[r2SCAN] RbLaF4 (P4/mmm): zz component of the Rb electric-field-gradient tensor in its principal axis system = -7.48 ×10²¹ V/m², Rb-site field-gradient asymmetry parameter = 0.00, modulus of the rubidium nuclear quadrupole coupling e²Qq/h = 24.2 MHz, Rb NQR frequency ν_NQR (highest line) = 12.1 MHz, zz component of the La electric-field-gradient tensor in its principal axis system = 6.86 ×10²¹ V/m², La-site field-gradient asymmetry parameter = 0.00
[r2SCAN] CaLa₃Pt₃ (R-3): unscreened Drude plasma frequency ħω_p = 2.01 eV, lowest plasmon excitation energy = 11.20 eV, plasmonic quality factor −ε1/ε2 at 633 nm = 0.25, total solar absorptance of an opaque surface = 48 %, visible light transmission (VLT) through a 10 nm film = 50 %, hyperbolic bandwidth = 0.00 eV
[r2SCAN] Ta₅Si₃N (P6₃/mcm): 11 component of the elastic stiffness tensor in Voigt notation = 453 GPa, 12 component of the elastic stiffness tensor in Voigt notation = 157 GPa, 13 component of the elastic stiffness tensor in Voigt notation = 149 GPa, 33 component of the elastic stiffness tensor in Voigt notation = 368 GPa, 44 component of the elastic stiffness tensor in Voigt notation = 126 GPa
[r2SCAN] Fe₅Ir₄ (I4/mmm): bulk modulus K = 230 GPa
[r2SCAN+rVV10] Sr₂PtSb₂ (C2/m), Sb-121 Moessbauer spectrometry: mean isomer shift δ with respect to InSb = 0.92 mm/s
[r2SCAN] Ca2Ru2Ge2C (C2/m): zz component of the Ca electric-field-gradient tensor in its principal axis system = -0.50 ×10²¹ V/m², Ca-site field-gradient asymmetry parameter = 0.89, modulus of the calcium nuclear quadrupole coupling e²Qq/h = 0.493 MHz, Ca NQR frequency ν_NQR (highest line) = 0.097 MHz, zz component of the Ru electric-field-gradient tensor in its principal axis system = 2.14 ×10²¹ V/m², Ru-site field-gradient asymmetry parameter = 0.55
[r2SCAN] Hf₅Bi (Cmmm): Im ε_inter at ħω = 3 eV = 17, Im ε_inter at ħω = 5 eV = 12
[r2SCAN shifted to the HSE06 gap] Sr₂ZnPoO₆ (C2/m): refractive index extrapolated to infinite wavelength = 2.21, optical permittivity ε_opt = 4.90, refractive index n (λ = 589 nm) = 2.47, double refraction at long wavelengths = 0.034, birefringence value (Δn) at λ = 589 nm = 0.047, lowest photon energy with direct absorption coefficient α_dir ≥ 1 μm⁻¹ = 2.30 eV